Calculated properties

* Mn5Na2Sb4 (space group #166): DFT-r2SCAN (remark: the magnetic order is undecided) magnetization M 0.45 μ_B/atom
* CoNb2S4 (space group #7): r2SCAN+rVV10 volume per atom 17.9 Å^3/atom
* Br3V (space group #162): r2SCAN+rVV10 crystallographic density Dx 4.39 g/cm^3, ΔE vs. competing phases -46 meV atom⁻¹, energy of cohesion 3.51 eV per atom; vs measured: Br3V (R-3): density 4.2 g/cm³ (293 K, pyknometry), cohesive energy 3.36 eV per atom (heats of formation)
* CrF3Ir2MnO5 (space group #31): a learned potential, harmonic, on a structure that the potential relaxed and DFT didn't lowest zone-center optical phonon frequency (MLIP, imaginary shown as negative) 57 1/cm, ML-potential frequency of the top Gamma-point phonon excluding the LO shift 768 1/cm, lowest phonon frequency at cell-doubling wavevectors from a machine-learning potential (negative if imaginary) 21 1/cm, most negative phonon frequency (MLIP, 0 if no imaginary modes) 0 1/cm, maximum phonon frequency (machine-learning potential) 778 1/cm, average phonon frequency from a machine-learning interatomic potential 378 1/cm